First-principles data

According to r²SCAN, the (210) face of Bi17O36TiY6 (P1) has a surface energy γ of 0.42 J m⁻². According to r²SCAN, the (100) face of B2Nb3Ru5 (P4/mbm) (remark: on the Nb side of (100), with the saddle 0.85 eV below the gas) has a r²SCAN barrier height E_b for dissociative chemisorption of gaseous H2O of 0.00 eV.